Task: estimate the rev-vdW-DF2 result for the band of the Hf-N stretch of N bonded to two C and Hf (mixed with the rock of CH3 bonded to N; the 2nd highest in wavenumber of 3 such; one mode per cell) at the reacting site after the step O-H* + Hf(NEtMe)4 → O-Hf(NEtMe)3* + HNEtMe on a-SiO2 (4.1 OH/nm²) (1.5 nm² per periodic cell) (remark: not checked against measurements; one small patch, and a learned potential made the glass; the product may have lower forms).
Answer: out-of-plane IR intensity per cell 0.8 km/mol

Q: What does rev-vdW-DF2 give for the band of the twist of BH2 bonded to two Ge (one mode per cell) at the reacting site after the step BH3(g) → BH2* + H* (at the two atoms of one dimer (bare Ge and bare Ge)) on clean, 2×1-reconstructed (001) face of silicon (2.4 nm² per periodic cell) (remark: not checked against measurements; the product may have lower forms)?
A: The out-of-plane IR intensity per cell is 0.0 km/mol.